## CdHg3ZnS5 (R3m), at 1 GPa
r²SCAN results
(V − V0)/V0: -1.555 %